Q: What does mBJ give for a Sb_Ge center in GeMnO₃ ilmenite (1 out of 8)?
A: The net spin magnetization integrated over the cell is 1 μ_B and the maximum site-projected spin moment is 4.595 μ_B.

Task: estimate the Stillinger-Weber (force field) result for a (11-20)-oriented Cd₂HgSeTe₂ surface (P3m1) (9.0 Å slab).
Answer: specific surface energy 0.55 J/m²

Task: estimate the DFT (PBEsol) result for Sc4InGa3N8 (P2/m).
Answer: heat of formation -0.99 eV/atom

Task: estimate the PBE+D3(BJ) result for W2Mo2S7Se (Pm).
Answer: a-axis length 5.490 angstrom, cell parameter along the b axis 3.170 angstrom and cell length c 12.28 angstrom

Task: estimate the PET-MAD-S 1.6 (machine-learned potential) result for C₇Ge₃Si₂ (Cm).
Answer: Voigt–Reuss–Hill shear modulus 68.42 GPa, E_Hill 173.8 GPa, maximum phonon frequency at Γ (simulation cell) 1553 1/cm, Poisson's ratio (Hill) 0.270, speed of sound (longitudinal, polycrystalline) 7.156 km s⁻¹ and aggregate shear-wave velocity VS 4.016 km s⁻¹

Task: estimate the DFT (PBEsol) result for a Cl_N center (next to 4 Ta and 2 W) in N₂TaW (Pmm2) (1 out of 16).
Answer: a-axis length 2.905 angstrom, cell parameter along the b axis 2.911 angstrom, cell length c 5.036 angstrom, average bond length at the dopant site (6 nearest neighbors) 2.349 angstrom and relative change in mean atomic volume 2.754 %

Task: estimate the DFT (PBEsol) result for a neutral As vacancy (site 1 of 2) in Ga2PAs (R3m) (32-atom cell, from the pure elements) (remark: doubtful: it includes the strain energy of another functional's geometry).
Answer: defect formation enthalpy ΔHf 2.60 eV

Task: estimate the PBEsol+D3 result for a (010)-oriented F₄InLi surface (Pbcn) (5.9 Å slab).
Answer: calculated Eg^dir 4.596 eV

Q: What does GFN1-xTB (tight binding) give for SiGe7 (P-43m)?
A: The average volume per atom is 24.0 Å3/atom.

Task: estimate the DFT-LDA result for a (11-20)-oriented CuPt-ordered In₀.₅Ga₀.₅P surface (R3m) (6.0 Å slab) (remark: doubtful: it includes the strain energy of another functional's geometry).
Answer: specific surface energy 0.87 J/m²

Q: What does DFT (PBE) give for antiperovskite AlCGd₃?
A: The a-axis length is 4.938 angstrom, the crystal density is 7.044 g cm⁻³, the average nearest-neighbor distance is 2.674 angstrom and the average distance between Gd and its 2 nearest neighbours is 2.469 angstrom.

Task: estimate the PBE+D3(BJ) result for a (100)-oriented orthorhombic GeN₂Zn surface (11.0 Å slab).
Answer: IP 5.53 eV

Q: What does DFT (PBE) give for a neutral Va_Al center (site 2 of 4) in Al₉NbTa₂ (C2/m) (supercell of 24 atoms)?
A: The D(E) averaged from about 0.4 eV below to about 0.4 eV above EF is 0.367 states/eV per atom.

Q: What does DFT (PBEsol) give for a neutral Va_Sn center (4-fold site) in C₃Ge₂Si₃Sn₂ (Cm) (supercell of 30 atoms)?
A: The D(E) averaged from about 0.4 eV below to about 0.4 eV above EF is 0.279 states/eV per atom.

Q: What does DFT (PBE) give for a (100)-oriented O₂SZn₃ surface (Imm2) (7.0 Å slab)?
A: The average nearest-neighbor distance is 1.993 angstrom, the height difference between the highest and lowest nuclei in the film is 6.197 angstrom and the shortest interatomic distance is 1.881 angstrom.

Q: What does PET-OMAD-S (machine-learned potential) give for Br₂ClCsPb (P4/mmm)?
A: The heat of formation is -1.44 eV/atom.

Q: What does DFT (PBE) give for the (001) surface of orthorhombic NiGe (Pnma) (11.7 Å film)?
A: The D(E) averaged from about 0.2 eV below to about 0.2 eV above EF is 0.485 states/eV per atom.

Q: What does r2SCAN+rVV10 give for a (11-20)-oriented La₃O₆Y surface (P3m1) (7.7 Å slab)?
A: The E_vac − E_CBM is 1.04 eV.

Q: What does DFT-LDA give for GeN₂OSi (P2₁)?
A: The calculated Eg^dir is 3.847 eV.

Task: estimate the HSEsol result for AlCrMnO₆V (R3).
Answer: maximum site-projected spin moment 3.951 μ_B

Q: What does DFT (PBEsol) give for a neutral Va_N center (site 6 of 6) in AlGaIn₄N₆ (P3m1) (supercell of 36 atoms) (remark: doubtful)?
A: The net spin magnetization integrated over the cell is 0.119 μ_B and the maximum site-projected spin moment is 0.010 μ_B.

Q: What does DFT (PBE) give for a (11-20)-oriented AgAl₂Cu surface (R3m) (5.8 Å slab)?
A: The work function Φ is 4.25 eV.

Task: estimate the rVV10 result for Sn substituting for Sb in Bi4Sb2Te9 (P-1) (1 in 4).
Answer: calculated E_gap (HOMO-LUMO) 0.000 eV

Task: estimate the DFT (PBE) result for a neutral N vacancy (site 1 of 2) in beta-Si3N4 (P63/m) (42-atom cell, Si-rich) (remark: doubtful: it includes the strain energy of another functional's geometry).
Answer: defect formation enthalpy ΔHf 3.62 eV